Within DFT-r2SCAN, substitutional iodine on the sulfur site (next to 1 Hg and 3 Mg) in Zn2HgMgS4 [No. 160] (1 of 16 replaced) (remark: doubtful) is found to have a total magnetic moment per cell of 0.333 μB and a maximum local spin moment of 0.033 μB.

In experiments on SnCu3 (Pmmn), the formation enthalpy is -32.8 kJ/mol (orthorhombic Cu3Ti type). ε-SnCu3 [No. 59] was studied in DFT-r2SCAN, where its ΔEf equals 0.03 eV per atom.

The (100) facet of GaAu2BaGe [No. 129] (6.9 Å thick film) was studied in DFT-PBEsol, where its specific surface energy equals 0.84 J m⁻².

Al2Si2S3O3 [No. 1] was studied in DFT-PBEsol, where its ΔEf equals -1.70 eV per atom.

The (10-10) facet of Al2GaScO6 [No. 164] (8.2 Å thick film) was studied in DFT-PBEsol, where its electron affinity (EA) equals 3.82 eV.

Within TM, substitutional lead on the indium site in InAu5 [No. 155] (1 of 4 replaced) (remark: doubtful) is found to have a density of states within about 0.4 eV of the Fermi energy of 0.333 states/eV per atom.

A film with its surfaces parallel to the (100) planes of Pt8Fe (approximately 8 Å thick, {110} in cubic notation) was studied in SCAN+rVV10, where its magnetization M equals 0.65 μ_B/atom.

Within SCAN+rVV10, Sc substituting for In in La6In2CO [Fm-3m] (1 in 8) (remark: doubtful: it includes the strain energy of another functional's geometry) is found to have an energy of substitution of 2.86 eV.